Simulation summary

compound; space group; case; method; remark; result
freestanding (111)-oriented monoclinic HfO2 (P21/c) thin film with a thickness of 5 cation layers; -; with 1 × (O replaced by 2 Cl) on each face per 49 Å² cell; r2SCAN+rVV10; not checked against measurements; "specific surface energy (mean of both faces, relative to the crystal and free HCl and H2O at 0 K) 1.15 J/m^2; formation energy relative to bulk monoclinic P21/c and gas-phase HCl and H2O at 0 K 348.2 meV per cation; E(products) − E(reactants) per O replaced by 2 Cl when the clean slab reacts with HCl and liberates H2O -1.765 eV; magnitude of the vacuum-level step across the film 0.00 eV; ionization energy shift with respect to the bare film (referenced to the bulk band edge, average of both faces) 1.00 eV"
transition state of the gas-phase reaction HfCp2Cl2 + SiH(OSiH3)3 → HfHCp2Cl + SiCl(OSiH3)3; -; "singlet path; second reactant: a molecular model of a hydride; surface modeled: silica"; ωB97X-D3(BJ); -; "length of the forming Si–Cl bond 2.07 Å; forming-bond Si-Cl Mayer BO 1.03"
SO2 adsorbed on bare anatase TiO2(101); -; coverage 0.86 per nm², intact; rev-vdW-DF2//r2SCAN+rVV10; not checked against measurements; adsorption energy E_ads (negative = exothermic) -0.75 eV
α-cristobalite SiO2(101) with 4.9 single silanols per nm²; -; "reaction O-WF5* + SiH4 → O-WHF4* + SiH3F (ligand swap with a co-reactant; following O-H* + WF6 → O-WF5* + HF; the grafted W is bonded to one O of the surface), 1.63 nm² cell"; transition-state theory on HSE06-D3(BJ)//r2SCAN+rVV10; not checked against measurements; "log10 of the reaction rate per free site in s⁻¹ from the gas at 1 Torr and 100 °C -10.1; log10 of the reaction rate per free site in s⁻¹ from the gas at 1 Torr and 200 °C -7.6; log10 of the reaction rate per free site in s⁻¹ from the gas at 1 Torr and 300 °C -6.0; log10 of the reaction rate per free site in s⁻¹ from the gas at 1 Torr and 400 °C -4.8; log k (base 10, s⁻¹) referenced to the adsorbed state, T = 100 °C -4.6; log k (base 10, s⁻¹) referenced to the adsorbed state, T = 200 °C -1.4"
rutile TiO2 with 1 Al for Ti and 1 interstitial H in 8 formula units; -; lowest arrangement found, (101) film clamped to the lattice of IrO2, space group P1, the ideal rutile cell's axes; DFT (LDA); "not checked against measurements; for one orientation of the dopants"; "lattice parameter along the a axis 4.661 Å; b 4.366 Å; cell parameter along the c axis 2.919 Å; unit-cell volume per formula unit (V/Z) 29.70 Å^3; maximum absolute deviation of the lattice angles α, β, γ from 90° 0.6 degrees"
hexagonal La2O3; #164; aluminum interstitial (Al(i)), in the growth that favours it most, with chemical potentials relative to the elements of -0.43 eV for Al; r2SCAN with HSE06 band edges; "a lower state may be missing; not checked against measurements"; "formation energy in the +3 charge state with the Fermi level at the valence band maximum -7.92 eV; formation energy in the +1 charge state with the Fermi level at the valence band maximum 0.27 eV; formation energy (E_F = E_g/2) 0.00 eV"
gaseous Zr(tBu)Cl3⁺; -; doublet, cation of: (tert-butyl)trichlorozirconium; ωB97X-D3(BJ); -; zero-point energy correction 3.355 eV
amorphous InGaZnO4 of low density (5.53 g/cm³); -; "In atom (bonded to 6 O; 3.81 Å from the defect) at an O vacancy holding one H (charge +1; as H on metal; the missing O was bonded to 4 In; nearest metals In at 2.2 Å, In at 2.3 Å, In at 2.5 Å, In at 2.5 Å and Ga at 3.5 Å)"; DFT-r2SCAN; "not checked against measurements; a learned potential made the glass; without the cell's charged background, about 0.2 eV higher per unit of positive charge; with the core hole its sign may differ"; "initial-state contribution to the In 1s binding energy shift from the average over In atoms in the defect-free film 0.28 eV; In 1s binding energy shift in the initial-state approximation, relative to the same atom without the defect 0.10 eV"